DFT results

A (100) slab of In2AlAsSb2 (space group I-4m2, tetragonal) (8.8-Å-thick slab) was studied in HSE, where its mean distance to the nearest neighbour equals 2.654 Å, its distance between the film's outermost nuclei equals 7.286 Å and its shortest distance between two atoms equals 2.608 Å.
Within r²SCAN, a (100) slab of CaCo2SiP (space group I4mm, tetragonal) (7.6-Å-thick slab) is found to have a mean distance to the nearest neighbour of 2.286 Å, a distance between the film's outermost nuclei of 6.286 Å and a shortest distance between two atoms of 2.080 Å.
Within HSE, a (100) slab of Cs2MoOBr5 (space group I4mm, tetragonal) (3.7-Å-thick slab) is found to have a mean distance to the nearest neighbour of 2.612 Å, a distance between the film's outermost nuclei of 3.639 Å and a shortest distance between two atoms of 1.654 Å.
Within HSE, a (110) slab of Rb2VF2Cl4 (space group C2/m, monoclinic) (5.6-Å-thick slab) is found to have a mean distance to the nearest neighbour of 2.316 Å, a distance between the film's outermost nuclei of 3.175 Å and a shortest distance between two atoms of 1.777 Å.